| crystal | case | method | remark | relative energy ΔE referenced to 0.125 perovskite CaTiO3 and 0.875 perovskite CaHfO3 [meV per formula unit] |
|---|---|---|---|---|
| Hf-substituted perovskite CaTiO3 (7 Hf on Ti sites per 8 formula units) | one quasi-random cell, stress-free | HSE06 on r2SCAN+rVV10 geometries | not checked against measurements | 37.3 |